Na12O17V4 in P1, No. 1 by derived from HSE06, and from the study of self-trapping (r2SCAN, with the carrier's self-interaction removed), with any spin-orbit correction -> calculated bandgap with any SOC correction, minus the depth of the hole polaron level 2.27 eV
K8Na2In2OS7 in P1 by derived from HSE06, and from the study of self-trapping (r2SCAN+rVV10, with the carrier's self-interaction removed), with any spin-orbit correction -> calculated bandgap with any SOC correction, minus the depth of the hole polaron level 1.92 eV
CdNa2S4Si in I-42m, No. 121 by derived from HSE06, and from the study of self-trapping (r2SCAN, with the carrier's self-interaction removed), with any spin-orbit correction -> calculated bandgap with any SOC correction, minus the depth of the hole polaron level 2.25 eV
F7H2K3Mg3 in P4/mmm, No. 123 by derived from HSE06, and from the study of self-trapping (r2SCAN, with the carrier's self-interaction removed), with any spin-orbit correction -> calculated bandgap with any SOC correction, minus the depth of the hole polaron level 2.01 eV
SrI2 in P42/mnm by derived from HSE06, and from the study of self-trapping (r2SCAN, with the carrier's self-interaction removed), with any spin-orbit correction -> calculated bandgap with any SOC correction, minus the depth of the hole polaron level 2.94 eV
Ga(OH)2F in Cc by derived from HSE06, and from the study of self-trapping (r2SCAN, with the carrier's self-interaction removed), with any spin-orbit correction -> calculated bandgap with any SOC correction, minus the depth of the hole polaron level 2.61 eV